Simulation summary

Q: What does r²SCAN give for Pb_Si in rubidium gold silicide (RbAu3Si) (R3) (substituted fraction x = 1/7)?
A: The substitution energy E_sub is 0.65 eV.

Q: What does r²SCAN give for Ta_Sc in NaCl-type ScSe (substituted fraction x = 1/16) (remark: doubtful)?
A: The substitution energy E_sub is 3.60 eV.

Q: What does SevenNet-l3i5+D3(BJ) (machine-learned potential) give for N_O in BaB2PbO6 (R-3) (substituted fraction x = 1/24)?
A: The substitution energy E_sub is 4.65 eV.

Q: What does PBEsol give for Si substituting for Sn in Mg2Sn2GeO8 (C2/m) (1 in 4)?
A: The substitution energy E_sub is -3.36 eV.

Task: estimate the vdW-DF-C09 result for Cd substituting for In (site 1 of 2) in In2Ga2SeTe3 (P3m1) (1 in 8) (remark: doubtful: it includes the strain energy of another functional's geometry).
Answer: substitution energy E_sub 0.57 eV

Task: estimate the r²SCAN result for Re_Ge in LiNbO3-type ZnGeO3 (substituted fraction x = 1/8) (remark: doubtful).
Answer: substitution energy E_sub 1.33 eV

Task: estimate the PET-MAD-S 1.6 (machine-learned potential) result for Nb_Ti in magnesium titanium iridium boride (Mg2TiIr5B2) (P4/mbm) (substituted fraction x = 1/4).
Answer: substitution energy E_sub 1.11 eV

Task: estimate the MS0 result for Pd substituting for Al in CuAlTe2 (I-42d) (1 in 8) (remark: doubtful: it includes the strain energy of another functional's geometry).
Answer: substitution energy E_sub 1.32 eV

Task: estimate the r2SCAN+D3(BJ)-ATM+SOC result for Hg_Cd in BeCdGe2P4 (I-4) (substituted fraction x = 1/5).
Answer: substitution energy E_sub 0.41 eV

Task: estimate the r²SCAN result for As_Si in scandium palladium silicide (Sc6PdSi2) (P31m) (substituted fraction x = 1/6) (remark: doubtful: the cells may differ in a second way, such as a distortion that only some of them made, so their differences needn't come from the stated change).
Answer: substitution energy E_sub -1.43 eV

Q: What does r2SCAN+SOC give for Zr_Nb in hafnium niobium carbide (HfNb2C3) (P-3m1) (substituted fraction x = 1/8)?
A: The substitution energy E_sub is -0.76 eV.

Q: What does MACE-MPA-0 (machine-learned potential) give for P substituting for Sb in Al4As3Sb (Amm2) (1 in 4)?
A: The substitution energy E_sub is -1.03 eV.

Q: What does r²SCAN give for Sc_Ca in Ca-Ti-Nb-Ir compound CaTiNbIr2 (I-4m2) (substituted fraction x = 1/5)?
A: The substitution energy E_sub is 0.02 eV.

Q: What does PBEsol give for Nb_Ta in Ta-V-Pd compound TaVPd6 (P4/mmm) (substituted fraction x = 1/4)?
A: The substitution energy E_sub is 0.28 eV.

Task: estimate the PBEsol result for Cd_Zn in Y-Zn compound Y3Zn (P4/mmm) (substituted fraction x = 1/8).
Answer: substitution energy E_sub 0.10 eV

Q: What does optB88-vdW give for Y_Sn in stannite Cu2ZnSnS4 (substituted fraction x = 1/4) (remark: doubtful: it includes the strain energy of another functional's geometry)?
A: The substitution energy E_sub is -3.39 eV.

Q: What does PBEsol give for Te_Bi in strontium zinc bismuth fluoride (SrZnBiF) (P4/nmm) (substituted fraction x = 1/8) (remark: doubtful)?
A: The substitution energy E_sub is -0.57 eV.

Task: estimate the r2SCAN+rVV10 result for As substituting for S (next to 3 Pt) in Sn2PtS2Se4 (P3m1) (1 in 8).
Answer: substitution energy E_sub 0.68 eV

Q: What does PET-OMat-S (machine-learned potential) give for Mo substituting for Al in zinc-blende AlP (F-43m) (1 in 27)?
A: The substitution energy E_sub is 2.97 eV.

Task: estimate the HSE06 result for Hf_Zr (11-fold site) in Zr-Au-Bi compound Zr6AuBi2 (P31m) (substituted fraction x = 1/18).
Answer: substitution energy E_sub 0.40 eV

Task: estimate the SOGGA result for Ga_Ge in La10Ge3As3 (P-62m) (substituted fraction x = 1/6) (remark: doubtful: it includes the strain energy of another functional's geometry).
Answer: substitution energy E_sub 0.96 eV

Task: estimate the r²SCAN result for Hf substituting for Nb in Nb2PdSi2 (P4/mbm) (1 in 12).
Answer: substitution energy E_sub -0.56 eV

Task: estimate the r²SCAN result for Au_Ti in Ti2AlC MAX phase (P6_3/mmc) (substituted fraction x = 1/16).
Answer: substitution energy E_sub 3.44 eV

Q: What does PET-OMat-S (machine-learned potential) give for Fe_Pt in Pt-Au compound PtAu2 (I4/mmm) (substituted fraction x = 1/9)?
A: The substitution energy E_sub is -0.04 eV.